* aqueous cleavage of the Si-Ge bond of SiH-Ge at a corner of a ten-atom cage cut from silicon and capped with H, as on a (111) face, with Si elsewhere (a cluster model of SiGe) by F⁻, associative attack at 1 molar etchant, with 3 more water molecules included explicitly: ωB97M-V/SMD//B3LYP-D4 (remark: this method missed its lab check; no saddle was found, so a constrained structure stands in for it) relative free energy of TS2 at 25 °C (Si-Ge cleavage, separated reactants taken as zero) 77.9 kJ mol⁻¹, Gibbs free energy of TS3 (Si-O bond formation) relative to the separated reactants at 25 °C 79.0 kJ mol⁻¹
* HfZrO4 [Pc], Y on Hf's site next to interstitial H, polar orthorhombic phase, Hf and Zr in alternate (001) planes, charge +1, spin 1/2, about C1 symmetry, nucleus: O with 2 Zr at 2.08 to 2.15 Å, 1 Hf at 2.17 Å and 1 Y at 3.06 Å, 2.74 Å from the atom with the most spin: r²SCAN on HSE06 geometries nuclear quadrupole coupling constant of ¹⁷O 0.75 MHz, net spin within the atom's Voronoi cell 0.060 electrons
* SiH3-SiH3 silicon cluster model with its Si-Si bond oxidized by H2O2 in aqueous solution, 4 additional explicit water molecules, 1 M etchant, stepwise oxidation, alternative to the lowest pathway found: ωB97M-V/C-PCM//B3LYP-D4 (remark: this method missed its lab check) Gibbs free energy of activation ΔG‡ at 25 °C for the greatest climb from the reactants or any previously reached minimum 134.6 kJ mol⁻¹
* reaction Ru(Me-amd)2(CO)2* → Ru(Me-amd)2(CO)* + CO* on Ru(10-15) precovered with 10.6 B per nm², 1.69 nm² cell, Me-amd: N,N'-dimethylacetamidinate: harmonic transition-state theory on r²SCAN+rVV10//rev-vdW-DF2 (remark: the same calculation in rev-vdW-DF2 missed its lab check on clean surfaces' barriers; the surface itself rearranges; a bond is so stretched that an adsorbate may be little more than its pieces; the barrier may be far too high, as the path may not begin at the reactant's lowest pose; the saddle has no imaginary mode on a rigid slab; the search may have missed a lower arrangement of the layer; may be too fast, as any rise to the separated fragments isn't counted) lg(k_fwd/s⁻¹) at 200 °C 9.0, lg(k_fwd/s⁻¹) at 300 °C 9.6, lg(k_fwd/s⁻¹) at 400 °C 10.0